Computed values

Calculations on ordered ZnSnAs1.5Sb0.5 (#5) with DFT-PBEsol (remark: without LO-TO splitting) yield a highest optical phonon frequency at Γ of 235 cm^-1.
With DFT-PBEsol, we obtain for ZnSnSb2 (I-42d) (remark: without LO-TO splitting) a highest optical phonon frequency at Γ of 201 cm^-1.
With optB88-vdW, we obtain for ZrNbAs (#139) (remark: without LO-TO splitting) a highest optical phonon frequency at Γ of 265 cm^-1.
Calculations on MgTe (magnesium telluride) (#136) (external pressure of 0.5 GPa) with DFT-PBEsol (remark: without LO-TO splitting) yield a highest optical phonon frequency at Γ of 276 cm^-1.
Calculations on Ga4Bi3As (R3m) with DFT-PBEsol (remark: without LO-TO splitting) yield a highest optical phonon frequency at Γ of 232 cm^-1.
With DFT-r2SCAN, we obtain for Al3N2Sb (#156) (at the lattice parameters of Al3N2As) (remark: without LO-TO splitting) a highest optical phonon frequency at Γ of 788 cm^-1.
Calculations on Mo2InC (#160) with PET-MAD-S 1.6 (machine-learned potential) (remark: without LO-TO splitting) yield a highest optical phonon frequency at Γ of 569 cm^-1.
With DFT-PBEsol, we obtain for Ba2Ag5LaSe5S (Cm) (-0.5% biaxial strain in the (010) plane) (remark: without LO-TO splitting) a highest optical phonon frequency at Γ of 233 cm^-1.
Calculations on CaHfO3 (calcium hafnate) (#148) with DFT-PBEsol (remark: without LO-TO splitting) yield a highest optical phonon frequency at Γ of 663 cm^-1.
With MACE-MPA-0 (machine-learned potential), we obtain for tetragonal barium plumbate (#140) ((100) in-plane biaxial strain of +2%) (remark: without LO-TO splitting) a highest optical phonon frequency at Γ of 580 cm^-1.
Calculations on ordered Ga2Sb0.5P0.5Bi (#82) with MACE-MPA-0 (machine-learned potential) (remark: without LO-TO splitting) yield a highest optical phonon frequency at Γ of 318 cm^-1.
Calculations on Ga2S2Se (#9) ((001) in-plane biaxial strain of -3%) with Hartree-Fock (remark: without LO-TO splitting) yield a highest optical phonon frequency at Γ of 435 cm^-1.